With WC, we obtain for Ni3In2 in P-3m1 an average DOS within approximately ±0.2 eV of the Fermi level of 0.815 states/eV per atom.
Calculations on orthorhombic VLiNO in Pmmn with DFT-LDA yield an average DOS within approximately ±0.2 eV of the Fermi level of 0.351 states/eV per atom.
Calculations on hexagonal barium titanium selenide (under uniaxial strain of +2% in the [0001] direction) with r2SCAN meta-GGA yield an average DOS within approximately ±0.2 eV of the Fermi level of 0.222 states/eV per atom, an energy relative to the unstrained structure of 2.685 meV per atom and a tension-positive uniaxial stress of 1.789 GPa.
With LAK, we obtain for hexagonal HfScN in P-6m2 an average DOS within approximately ±0.2 eV of the Fermi level of 0.356 states/eV per atom.
Calculations on monoclinic Zr2Hf3N4 in C2/m with DFT (PBEsol) yield an average DOS within approximately ±0.2 eV of the Fermi level of 0.371 states/eV per atom.
Calculations on AgPtAu6 in I4/mmm with r2SCAN meta-GGA yield an average DOS within approximately ±0.2 eV of the Fermi level of 0.304 states/eV per atom, an isotropic shear modulus μ (Hill approximation) of 25.76 GPa, a Young's modulus E in the Hill approximation of 73.30 GPa, a second-order elastic constant C11 of 182.1 GPa, a second-order elastic constant C12 of 139.1 GPa and a second-order elastic constant C13 of 151.9 GPa.
Calculations on tetragonal Ti4N3 in I4/mmm with LAK yield an average DOS within approximately ±0.2 eV of the Fermi level of 0.536 states/eV per atom.
Calculations on hexagonal scandium polonide in P63/mmc with r²SCAN+SOC yield an average DOS within approximately ±0.2 eV of the Fermi level of 0.928 states/eV per atom.
Calculations on hexagonal Al2MgB6 in P6/mmm with DFT (PBEsol) yield an average DOS within approximately ±0.2 eV of the Fermi level of 0.093 states/eV per atom.
With HSEsol, we obtain for Mn2Zr2CSn2 in I4/mmm (on the lattice of Mn2Zr2CGe2) (remark: doubtful: the run may have ended in a false, metastable or unconverged electronic or spin state) an average DOS within approximately ±0.2 eV of the Fermi level of 0.384 states/eV per atom, a spin polarization near the Fermi level of 0.95 % and a maximum site-projected spin moment of 1.850 Bohr magnetons.
Calculations on tetragonal CuNi4La2Si3 in P-4m2 (-1% equibiaxial strain in (110)) with DFT (PBEsol) yield an average DOS within approximately ±0.2 eV of the Fermi level of 0.685 states/eV per atom, an energy relative to the unstrained structure of 0.794 meV per atom and a mean biaxial stress (tension positive) of -1.019 GPa.
With TM, we obtain for orthorhombic NiPt2IrMo4 in Amm2 an average DOS within approximately ±0.2 eV of the Fermi level of 0.964 states/eV per atom.
With WC, we obtain for cubic HgLa3O in Pm-3m an average DOS within approximately ±0.2 eV of the Fermi level of 0.677 states/eV per atom.
Calculations on monoclinic SnHf2Te6 in C2/m (at the lattice parameters of Hf2VTe6) with BEEF-vdW yield an average DOS within approximately ±0.2 eV of the Fermi level of 0.371 states/eV per atom.
With DFT (PBEsol), we obtain for Sc5Sb4S in Immm (-0.8% uniaxial strain along [010]) an average DOS within approximately ±0.2 eV of the Fermi level of 0.278 states/eV per atom, an energy relative to the unstrained structure of 0.870 meV per atom and a tension-positive uniaxial stress of -1.443 GPa.
With rev-vdW-DF2, we obtain for orthorhombic AlPd2Sr2 in Fdd2 an average DOS within approximately ±0.2 eV of the Fermi level of 0.545 states/eV per atom.
With HISS, we obtain for Zr3Nb3Ir2 in Pmm2 an average DOS within approximately ±0.2 eV of the Fermi level of 0.622 states/eV per atom.
With r2SCAN meta-GGA, we obtain for rhombohedral In2Hf2C in R-3m (+3% equibiaxial strain in (0001)) an average DOS within approximately ±0.2 eV of the Fermi level of 0.333 states/eV per atom, an energy relative to the unstrained structure of 26.34 meV per atom and a mean biaxial stress (tension positive) of 6.864 GPa.
With DFT (PBEsol), we obtain for orthorhombic AlGaZn2La in Imm2 an average DOS within approximately ±0.2 eV of the Fermi level of 0.290 states/eV per atom.
Calculations on tetragonal ZnCdCaSi2 in I-4m2 with HISS yield an average DOS within approximately ±0.2 eV of the Fermi level of 0.135 states/eV per atom.
Calculations on rhombohedral Cu3AgCo in R3m (-3% equibiaxial strain in (0001)) with r2SCAN meta-GGA yield an average DOS within approximately ±0.2 eV of the Fermi level of 0.395 states/eV per atom, a spin polarization near the Fermi level of -33.83 %, a maximum site-projected spin moment of 1.936 Bohr magnetons and a mean biaxial stress (tension positive) of -11.95 GPa.
With DFT-LDA, we obtain for Rh3IrAl4 in P4/mmm an average DOS within approximately ±0.2 eV of the Fermi level of 0.302 states/eV per atom.
Calculations on Sc2Pd3Ag in P4mm with r²SCAN+rVV10 yield an average DOS within approximately ±0.2 eV of the Fermi level of 0.566 states/eV per atom.
Calculations on Sr4Ag3Ga in Pmm2 with DFT (PBEsol) yield an average DOS within approximately ±0.2 eV of the Fermi level of 0.631 states/eV per atom, an isotropic shear modulus μ (Hill approximation) of 14.39 GPa, a Young's modulus E in the Hill approximation of 37.41 GPa, a Poisson's ratio νH in the Hill approximation of 0.300, a polycrystalline longitudinal sound velocity of 3.135 km s⁻¹ and a S-wave velocity of the polycrystalline material of 1.676 km s⁻¹.
Calculations on Mo3Rh2Ni in P-6m2 with vdW-DF-C09 yield an average DOS within approximately ±0.2 eV of the Fermi level of 0.973 states/eV per atom.
With TASK, we obtain for rhombohedral PtP in R-3m (-3% equibiaxial strain in (0001)) an average DOS within approximately ±0.2 eV of the Fermi level of 0.455 states/eV per atom and a ⟨vF⟩ of 6.828 10⁵ m/s.
With HSE06 hybrid DFT, we obtain for cubic Rh3W in Pm-3m an average DOS within approximately ±0.2 eV of the Fermi level of 0.510 states/eV per atom, a ⟨vF⟩ of 5.035 10⁵ m/s, an isotropic shear modulus μ (Hill approximation) of 172.8 GPa, a Young's modulus E in the Hill approximation of 440.6 GPa, a total-energy difference E − E_P63/mmc of 48.20 meV per atom and a Poisson's ratio νH in the Hill approximation of 0.275.
Calculations on Al2GeO2 in I4/mmm with r2SCAN meta-GGA yield an average DOS within approximately ±0.2 eV of the Fermi level of 0.246 states/eV per atom.
Calculations on Co2Pd3Ni3 in Pm with r2SCAN meta-GGA yield an average DOS within approximately ±0.2 eV of the Fermi level of 0.863 states/eV per atom, a spin polarization near the Fermi level of -74.22 % and a maximum site-projected spin moment of 2.151 Bohr magnetons.
Calculations on monoclinic ordered MnSi0.5Ge0.5 in P21 with HISS yield an average DOS within approximately ±0.2 eV of the Fermi level of 0.255 states/eV per atom, a spin polarization near the Fermi level of 9.14 % and a maximum site-projected spin moment of 4.241 Bohr magnetons.
With vdW-DF-C09, we obtain for trigonal TaHf2S2Se4 in P3m1 (under uniaxial strain of +0.8% in the [0001] direction) an average DOS within approximately ±0.2 eV of the Fermi level of 0.306 states/eV per atom.
Calculations on tetragonal Ag4Pt5Rh in P4/mmm with HSE06 hybrid DFT yield an average DOS within approximately ±0.2 eV of the Fermi level of 0.427 states/eV per atom.